Simulation summary

Calculations on a Zr atom (bonded to 1 H at 2.05 Å and 6 O at 2.05 to 2.42 Å; bonded to the added H; 1.4 Å into the orthorhombic Hf0.5Zr0.5O2 from the interface) at an O vacancy with added H (charge +1; 0.4 Å into the orthorhombic Hf0.5Zr0.5O2 from the interface) in a stack of orthorhombic Hf0.5Zr0.5O2(100) on amorphous SiO2 with HSE (remark: one small model of the interface; the alloy is an ordered stand-in; includes a wider rearrangement of the stack) yield an IAO-derived net atomic charge q(Zr) in the ground state of 1.61 e.